At the r2SCAN level, Ta$_3$Co$_3$C [Fd-3m] (remark: In frozen waves, with the same functional and other k-points, the mode nearest to the one at 104i cm⁻¹ lies at 90i, so that frequency is doubtful) shows an incompressibility of 209 GPa.
According to HSE06, RbScCr2O8 [P-3m1] has a high-frequency relative permittivity of 3.10, a refractive index n of 1.76, an optical birefringence of 0.104, a below-bandgap Fresnel reflectance of 0.076 and an optical polarizability of 20.2 Å³ per formula unit.
According to r2SCAN, Co$_4$SnS$_8$ [F-43m] has a ΔH$_f$ of -0.5 eV atom⁻¹.
According to r2SCAN, Zn2InPN4 [Pmn21] has a specific isochoric heat capacity c$_v$ at T = 298 K of 0.413 kJ/(kg K).